First-principles data

tetragonal TlHg<sub>2</sub>Li<sub>3</sub> (P4/mmm) was studied in r2SCAN meta-GGA, where its absorption of a small sphere in water (400 to 700 nm) equals 12 μm²/μm³ and its absorption of a small sphere in water (700 to 1350 nm) equals 1.7 μm²/μm³.
Within r2SCAN+rVV10, Sc2SnTe (I41/amd) is found to have an absorption of a small sphere in water (400 to 700 nm) of 15 μm²/μm³ and an absorption of a small sphere in water (700 to 1350 nm) of 5.8 μm²/μm³.